Simulation summary

DFT (PBEsol) gives Hg replacing Tl in trigonal CsTlTe (space group P3m1, no. 156) (1 out of 9) (remark: doubtful) a computed largest eigenvalue gap in the neighborhood of the Fermi level of 0.531 eV.
LAK predicts that a neutral Yb-site vacancy in tetragonal YbRu2Ge2 (space group I4/mmm, no. 139) (25-atom simulation cell, with respect to the elemental phases) (remark: doubtful: it includes the strain energy of another functional's geometry) has a formation energy of 3.5 eV.
optB86b-vdW gives Hf replacing Ta (site 2 of 4) in monoclinic Ta4Nb4AsP7 (space group Cm, no. 8) (1 out of 8) a near-Fermi-level density of states (DOS, window half-width ≈ 0.4 eV) of 0.340 states/eV per atom.
DFT-LDA gives LiCuZnHfS4 (space group P222) a vt (polycrystal) of 1.821 km s⁻¹ and a ΘD (elastic) of 228.9 K.
PBEsol+U predicts that rhombohedral BaVF6 (space group R-3, no. 148) has a net magnetization of 0.1 μB/atom.
r2SCAN meta-GGA predicts that cubic TaTi3Rh4Cu16 (space group P-43m, no. 215) has a volumetric mass density of 9.659 g/cm^3, an average nearest-neighbor distance of 2.499 Å, an a-axis length of 6.704 Å, an average distance from Ta to its 16 nearest neighbors of 2.807 Å and an average distance from Ti to its 16 nearest neighbors of 2.812 Å.
r2SCAN meta-GGA gives Bi substituting for Ca (next to 5 Br and 1 Cl) in Ca2Br3Cl (space group Pm) (1 in 8) a total magnetic moment per cell of 0.998 Bohr magnetons and a maximum site-projected spin moment of 0.443 Bohr magnetons.
HSE06 hybrid DFT predicts that a neutral Zr vacancy (site 2 of 2) in Zr3TiN4 (space group P-1) (32-atom cell) has a near-Fermi-level density of states (DOS, window half-width ≈ 0.4 eV) of 0.239 states/eV per atom.